Simulation summary

When an inhibitor layer of (dimethylamino)dimethyl(3,3,3-trifluoropropyl)silane (bound by SiMe2(C2H4CF3)(NMe2) + H* → SiC5H10F3* + C2H7N) on non-crystalline Al<sub>2</sub>O<sub>3</sub> with 7.2 surface OH groups per square nanometer (1.11 nm² periodic slab model) is calculated with ωB97M-V//r2SCAN+rVV10 (remark: r2SCAN+rVV10 missed its lab check on layers' densities and losses; one patch of a glass that a learned potential made; the slab has a lower form), the saturation coverage (until sites run out or further molecules gain over 0.5 eV less than the first) is 2.7 molecules per nm².
When the second transition state in the aqueous cleavage of the Si-C bond of Si(OH)F2-CH3 (a cluster model of a low-k organosilicate) by F⁻ (3 further explicit waters, etchant at 1 mol/L, associative path; at this point: Si-O forms, Si-C breaks and H transfer) is calculated with B3LYP-D4/C-PCM, the Si-C distance (bond to the leaving group) is 2.202 Å, the magnitude of the imaginary frequency is 1489 cm-1, the Si-O distance (forming bond) is 1.861 Å and the angle between the forming bond and the bond to the leaving group is 78 degrees.
We ran r2SCAN+rVV10 on polar orthorhombic (Pca2_1) Hf<sub>0.5</sub>Zr<sub>0.5</sub>O<sub>2</sub>, Y on 6.25% of cation sites, Ga on 6.25% of cation sites, compensating O vacancies on 3.12% of O sites (zero stress, single Hf<sub>14</sub>Zr<sub>14</sub>Y<sub>2</sub>Ga<sub>2</sub>O<sub>62</sub> SQS, lowest-energy unconstrained switching path found, 32 f.u. reversed) and found that its volume per cation site (at the transition state) is 34.04 Å³ and its calculated band gap (at the transition state) is 4.1 eV.
We ran PBEsol at r2SCAN's lattice on interstitial F next to interstitial O in zinc-blende SiGe (F-43m) (an ordered alloy, charge -1, Cs symmetry) (remark: the defect has a further local mode, which wasn't calculated) and found that its bond length O-Si (at the defect, 64-site cell, one k-point) is 1.642 Å and its bond length F-Si (at the defect, 64-site cell, one k-point) is 1.805 Å.
We ran r2SCAN on an O atom (neighbours Ga at 1.82 Å (which has 5 O), Zn at 1.94 Å (4 O), In at 2.09 Å (5 O); 2.69 Å from the defect) at an O vacancy holding one H (charge -1; as H on metal; the missing O was bonded to 2 In and 2 Zn; nearest metals Zn at 1.6 Å, Zn at 2.2 Å, In at 2.3 Å, In at 2.6 Å and Zn at 3.1 Å) in InGaZnO<sub>4</sub> (amorphous) (remark: such values missed their lab check; a learned potential made the glass; it may ionize in a larger cell; metals trap two of the electrons, and in HSE06 such forms are almost never as stable as charge +1; includes a lasting rearrangement of the glass) and found that its quadrupole coupling C_Q of ¹⁷O is 5.60 MHz and its field-gradient asymmetry η is 0.38.
We ran transition-state theory on r2SCAN+rVV10 on the reaction HfCp2Cl2 → Hf(C5H5)2Cl* + Cl* (HfCp2Cl2 = dichlorobis(cyclopentadienyl)hafnium) on bare molybdenum(110) (1.12 nm² surface unit cell, gas-phase pressure of 10 Pa) (remark: this method missed its lab check on sticking probabilities; an upper limit; no saddle was found; with estimated vibrations) and found that its log10 of the net rate per site in s⁻¹, ignoring competing reactions (150 °C) is 4.1, its log10 of the net rate per site in s⁻¹, ignoring competing reactions (250 °C) is 4.1, its log10 of the net rate per site in s⁻¹, ignoring competing reactions (350 °C) is 4.0 and its log10 of the net rate per site in s⁻¹, ignoring competing reactions (450 °C) is 3.7.
When the reaction Ge(OH)<sub>3</sub>-GeH<sub>3</sub> + HF<sub>2</sub>⁻ (Ge-Ge cleavage, aqueous, Ge cluster model) (microsolvated by 3 extra waters, 1 mol/L etchant, associative route) is calculated with PBE0-D3(BJ)/SMD//B3LYP-D4 (remark: this method missed its lab check), the Gibbs energy of the reactant complex relative to the separated reactants (25 °C) is 15.1 kJ/mol, the Gibbs energy of the first transition state relative to the separated reactants (Ge-F forms, 25 °C) is 47.5 kJ/mol, the Gibbs energy of the first intermediate relative to the separated reactants (adduct, 25 °C) is 39.3 kJ/mol, the Gibbs energy of the second transition state relative to the separated reactants (Ge-Ge breaks, 25 °C) is 135.4 kJ/mol, the Gibbs energy of the second intermediate relative to the separated reactants (with the bond broken and a new group on the center, 25 °C) is 128.4 kJ/mol and the Gibbs energy of the third transition state relative to the separated reactants (H transfer, 25 °C) is 125.7 kJ/mol.
When tetrakis(dimethylamido)hafnium adsorbed on a full inhibitor layer of ethanol (bound by EtOH + OH* → C2H5O* + H2O; 5.9 per nm²) on non-crystalline HfO<sub>2</sub> with 6.7 surface OH groups per square nanometer (1.19 nm² periodic slab model) is calculated with transition-state theory on rev-vdW-DF2//r2SCAN+rVV10 (remark: not checked against measurements; one patch of a glass that a learned potential made; with estimated vibrations), the log10 of the rate constant of molecular desorption in s⁻¹ (150 °C) is 12.3.
When antipolar orthorhombic (Pbca) Hf0.5Zr0.5O2 with Al on 6.25% of the cation sites and compensating vacancies on 1.56% of the O sites (clamped to the polar phase's (001) plane at +2% biaxial strain, in its own lowest orientation, one quasi-random Hf15Zr15Al2O63 cell) is calculated with PBEsol (remark: not checked against measurements), the shortest edge of the pseudocubic cell is 4.913 Å, the middle edge of the pseudocubic cell is 5.115 Å and the longest edge of the pseudocubic cell is 5.335 Å.
When a vacancy of Si next to interstitial O in diamond cubic Si (Fd-3m) (net spin 1 μB at charge +1 and 0 μB at charge 0) is calculated with HSE06 (remark: a lower electronic state was found; one vibration describes it poorly; such barriers missed their lab check, and real ones can be far lower), the classical capture barrier from the configuration-coordinate curves (hole capture at charge 0) is 0.11 eV.
We ran r2SCAN on an oxygen monovacancy (V<sub>O</sub>) in Si<sub>2</sub>N<sub>2</sub>O (disilicon dinitride oxide) (Cmc2<sub>1</sub>, #36) (in the q = -2 charge state) (remark: such values missed their lab check) and found that its initial-state O 1s binding-energy shift from the perfect crystal (one atom 3.4 Å from the defect's centre) is -1.25 eV, its initial-state N 1s binding-energy shift from the perfect crystal (one atom 3.6 Å from the defect's centre) is -1.16 eV, its initial-state O 1s binding-energy shift from the perfect crystal (one atom 3.6 Å from the defect's centre) is -1.58 eV, its initial-state N 1s binding-energy shift from the perfect crystal (one atom 3.7 Å from the defect's centre) is -1.72 eV and its initial-state N 1s binding-energy shift from the perfect crystal (one atom 4.9 Å from the defect's centre) is -1.73 eV.
When gaseous APTES (name: (3-aminopropyl)triethoxysilane) is calculated with binary-encounter-Bethe (BEB) theory on Hartree-Fock orbitals with an ωB97M-V threshold (remark: not checked against measurements), the electron-impact ionization rate coefficient (Maxwellian electrons, kT = 2 eV) is 4.5e-16 m³/s, the electron-impact ionization rate coefficient (Maxwellian electrons, kT = 3 eV) is 4.2e-15 m³/s, the electron-impact ionization rate coefficient (Maxwellian electrons, kT = 5 eV) is 3.2e-14 m³/s and the electron-impact ionization rate coefficient (Maxwellian electrons, kT = 10 eV) is 1.9e-13 m³/s.
When Si<sub>2</sub>H<sub>6</sub>(a) + Cl(a) → SiH<sub>3</sub>SiH<sub>2</sub>(a) + HCl(a) on NbSi<sub>2</sub>(10-12) (Si-terminated) is calculated with harmonic transition-state theory on optB88-vdW//rev-vdW-DF2 (remark: the same calculation in rev-vdW-DF2 missed its lab check on barriers), the log10 of the forward rate constant in s⁻¹ (200 °C, per site at unit coverages) is 0.9, the log10 of the forward rate constant in s⁻¹ (300 °C, per site at unit coverages) is 3.1, the log10 of the forward rate constant in s⁻¹ (400 °C, per site at unit coverages) is 4.7 and the log10 of the backward rate constant in s⁻¹ (300 °C, per site at unit coverages) is 9.7.
When the reaction Si-O + HF → Si-F + H-O of one molecule with one Si-O bond in BPSG oxide with atomic ratios B/Si = 3/14 and P/Si = 2/14 (simulation cell Si<sub>28</sub>B<sub>6</sub>P<sub>4</sub>O<sub>75</sub>) (single reaction site picked for a low TS: breaking bond 1.6 Å, first shell of attacked Si 4 O, first shell of leaving O 2 Si, angle at leaving atom 138°) is calculated with rev-vdW-DF2 on r2SCAN+rVV10 geometries (remark: barely checked against measurements; the glass is a bond-switching model; probably about 0.2 eV too low, to judge by coupled cluster on molecules; the highest of 2 saddles), the transition-state energy (relative to the free gas and the empty glass) is 0.62 eV and the activation barrier (from the molecule's lowest state beside the bond) is 0.86 eV.
When In2O3 (Ia-3) with Sn on 6.25% of the In sites (1.9×10²¹ cm⁻³) (periodic array of neutral dopants, site beside 6 O, at the undoped r2SCAN lattice, site symmetry -3, no spin-orbit coupling) is calculated with HSE06 on r2SCAN geometries (remark: not checked against measurements; another form is close in energy, and other methods may prefer it), the shift of the valence band edge on doping (aligned at the host's cores) is -0.083 eV, the spectral weight kept by the valence band edge is 96 %, the share of the valence band edge on Sn is 0.4 %, the shift of the conduction band edge on doping (aligned at the host's cores) is -0.327 eV, the spectral weight kept by the conduction band edge is 98 % and the share of the conduction band edge on Sn is 5.0 %.
We ran HSE06 on r2SCAN+rVV10 geometries on Sn-doped polar orthorhombic Hf<sub>0.5</sub>Zr<sub>0.5</sub>O<sub>2</sub> (Pca2₁) with Sn on 6.25% of cation sites (zero stress, single Hf<sub>15</sub>Zr<sub>15</sub>Sn<sub>2</sub>O<sub>64</sub> SQS, lowest-energy unconstrained switching path found, 32 f.u. reversed) and found that its calculated band gap (at the transition state) is 5.5 eV.
When the gas-phase dissociative ionization e⁻ + Ru(allyl)Br(CO)2 → RuBr(CO)2⁺ + allyl + 2 e⁻ is calculated with r2SCAN-D4//ωB97X-D3(BJ) (remark: not checked against measurements), the thermochemical threshold energy at 0 K is 10.93 eV.
When tetragonal P42/nmc Hf<sub>0.5</sub>Zr<sub>0.5</sub>O<sub>2</sub> (Hf<sub>16</sub>Zr<sub>16</sub>O<sub>64</sub> SQS supercell, one configuration, matched to the polar phase's (101) plane at -2% biaxial strain, own lowest-energy orientation) is calculated with r2SCAN+rVV10, the density is 8.474 g/cm³ and the effective polar phonon frequency is 218 cm-1.
When the reaction Ni(tmeda)Cl2* → Ni(CH3N(CH3)CH2CHN(CH3)CH3)Cl2* + H* on Ni-terminated δ-Ni2Si(100) (axes b < a < c) (tmeda: tetramethylethylenediamine) is calculated with harmonic transition-state theory on rev-vdW-DF2 (remark: this method missed its lab check on barriers), the log10 of the forward rate constant in s⁻¹ (200 °C) is 8.5, the log10 of the forward rate constant in s⁻¹ (300 °C) is 9.6, the log10 of the forward rate constant in s⁻¹ (400 °C) is 10.4, the log10 of the backward rate constant in s⁻¹ (300 °C, per site at unit coverages) is -0.1 and the log10 of the reaction probability per collision from the gas (300 °C) is 0.0.
When an O atom (bonded to 1 In and 3 Zn; 3.75 Å from the defect) at an O vacancy holding one H (charge +1; as H on metal; the missing O was bonded to 1 In and 2 Zn; nearest metals Zn at 1.8 Å, Zn at 1.9 Å, In at 2.8 Å, Zn at 2.8 Å and Zn at 3.3 Å) in amorphous In-Ga-Zn oxide (In:Ga:Zn = 1:1:2) is calculated with HSE06 on r2SCAN geometries (remark: such values missed their lab check; a learned potential made the glass), the quadrupole coupling C_Q of ¹⁷O is -2.66 MHz.
We ran r2SCAN ΔSCF on HSE06 geometries on a Si atom (bonded to 4 O at 1.61 to 1.68 Å; 3.3 Å from the defect's centre; 0.6 Å into the amorphous SiO2 from the interface) at an O vacancy with added 2 H (charge +4; 0.9 Å into the amorphous SiO2 from the interface) in a stack of monoclinic HfO2(001) on amorphous SiO2 (remark: atoms' shifts narrowly missed their lab check; one small model of the interface; includes a wider rearrangement of the stack; atoms move off their sites; the passivant doesn't stay bonded at the defect; the defect has rebonded away from its first site; the frozen core made Si's shifts 12% too large in test molecules) and found that its core-level Si 2p binding-energy shift (relative to the same atom without the defect) is 0.49 eV.
When the dissociation of WO(NH<sub>2</sub>)⁻ into W(NH<sub>2</sub>)⁻ and O in the gas phase is calculated with ωB97M-V//ωB97X-D3(BJ) (remark: not checked against measurements; a ground state's spin is unsure), the dissociation energy at 0 K is 8.00 eV.
We ran LAK on r2SCAN geometries on an O atom (bonded to 2 In and 2 Zn; to 1 In and 2 Zn without the defect; 2.81 Å from the defect) at an O vacancy holding one H (charge -1; as H on metal; the missing O was bonded to 2 In and 2 Zn; nearest metals Zn at 2.0 Å, Zn at 2.1 Å, In at 2.1 Å, In at 2.3 Å and In at 3.7 Å) in amorphous 5:1:6 indium-gallium-zinc oxide (remark: such values missed their lab check; a learned potential made the glass; metals trap two of the electrons, and in HSE06 such forms are almost never as stable as charge +1; includes a lasting rearrangement of the glass) and found that its quadrupole coupling C_Q of ¹⁷O is -2.07 MHz.
When the first intermediate in the aqueous cleavage of the Si-Si bond of Si(GeH3)(SiH3)(OH)-SiH3 (a cluster model of SiGe) by HF2⁻ (3 further explicit waters, etchant at 1 mol/L, associative path; at this point: adduct) is calculated with B3LYP-D4/C-PCM, the Si-Si distance (bond to the leaving group) is 2.350 Å, the Si-F distance (new bond) is 1.819 Å and the angle between the new bond and the bond to the leaving group is 92 degrees.